Computed values

[PET-OMat-S (machine-learned potential)] Ti2Ni2Si (Immm): formation energy per atom = -0.57 eV/atom
[r2SCAN+D3(BJ)-ATM] monoclinic Ag2 Ga1 In1 Se2 Te2 (C2, no. 5): formation energy per atom = -0.41 eV/atom
[DFT (PBEsol)] hexagonal Ga2 Hf1 Pt4 Y1 (P-6m2, no. 187): formation energy per atom = -1.02 eV/atom
[DFT-LDA] tetragonal Hf1 Ir2 Sc1 (P4/mmm, no. 123): formation energy per atom = -0.96 eV/atom
[MACE-MPA-0 (machine-learned potential)] rhombohedral Bi2 Cs1 Na3 Rb2 (R-3m, no. 166): formation energy per atom = -0.33 eV/atom
[DFT (r2SCAN)] cubic Co2 Sc1 Sn1 (Fm-3m, no. 225): formation energy per atom = -0.37 eV/atom
[SevenNet-l3i5 (machine-learned potential)] monoclinic Hf2 N2 Nb1 V1 (Pm, no. 6): formation energy per atom = -1.02 eV/atom
[DFT (r2SCAN)] cubic F6 Hf1 V1 (Fm-3m, no. 225): formation energy per atom = -3.69 eV/atom
[r2SCAN+rVV10] hexagonal lanthanum lutetium oxide (P6_3/mmc, no. 194): formation energy per atom = -3.80 eV/atom
[vdW-DF-C09] Zr2Ti2PbAs (I4mm) (remark: doubtful: it includes the strain energy of another functional's geometry): formation energy per atom = -0.58 eV/atom
[DFT (r2SCAN)] KHfO3 (C2/m): formation energy per atom = -2.76 eV/atom
[TM] chalcopyrite MgGeSb2: formation energy per atom = -0.02 eV/atom
[HSE06+D3(BJ)] monoclinic Ge1 S1 Se1 (P2_1/c, no. 14): formation energy per atom = -0.39 eV/atom
[DFT-LDA] monoclinic Cd1 Mg1 S3 Se1 Zn2 (Cm, no. 8): formation energy per atom = -0.92 eV/atom
[DFT (r2SCAN)] tetragonal In2 La3 Zn1 (P4/mmm, no. 123): formation energy per atom = -0.54 eV/atom
[DFT-LDA] monoclinic Ag1 Cs2 Cu1 Mg2 Se4 (C2/m, no. 12): formation energy per atom = -0.95 eV/atom
[DFT-LDA] orthorhombic Ir5 Mo1 (Cmmm, no. 65) (remark: doubtful: it includes the strain energy of another functional's geometry): formation energy per atom = -0.21 eV/atom
[SCAN] trigonal Al3 As2 Sb1 (P3m1, no. 156): formation energy per atom = -0.44 eV/atom
[DFT (r2SCAN)] cubic Al1 Au1 Sc1 Zn1 (F-43m, no. 216): formation energy per atom = -0.58 eV/atom
[DFT-LDA] cubic O8 Si1 Sn6 (F-43m, no. 216): formation energy per atom = -1.84 eV/atom
[DFT (r2SCAN)] NaBiW2O8 (I-4): formation energy per atom = -2.16 eV/atom
[PET-OMat-S (machine-learned potential)] orthorhombic Ga2 In1 Pd3 Rh3 Zn3 (Cmm2, no. 35): formation energy per atom = -0.54 eV/atom
[DFT (r2SCAN)] tetragonal Fe1 Mn1 Ru4 V2 (I4/mmm, no. 139): formation energy per atom = -0.22 eV/atom
[vdW-DF3-opt1] Ca2Mg2AsTe2Cl (Imm2): formation energy per atom = -1.33 eV/atom
[OFR2] rhombohedral Hf1 Mo3 Nb1 (R3m, no. 160): formation energy per atom = -0.11 eV/atom
[SCAN] ThCr2Si2-type ScCo2Si2: formation energy per atom = -0.78 eV/atom
[DFT (r2SCAN)] hexagonal N6 Ta5 W1 (P-6, no. 174): formation energy per atom = -1.13 eV/atom
[r2SCAN+D4] tetragonal Cu4 O3 S1 (I-42m, no. 121): formation energy per atom = -0.53 eV/atom
[optB86b-vdW] orthorhombic In2 S2 Se2 Sr1 (Cccm, no. 66) (remark: doubtful: it includes the strain energy of another functional's geometry): formation energy per atom = -1.09 eV/atom
[SevenNet-l3i5 (machine-learned potential)] La2Ni2SiAs (P-6m2): formation energy per atom = -0.91 eV/atom
[DFT (PBEsol)] Li2Mg2SbP (P4mm): formation energy per atom = -0.53 eV/atom
[DFT (r2SCAN)] TiNbAl2 (P4/mmm): formation energy per atom = -0.44 eV/atom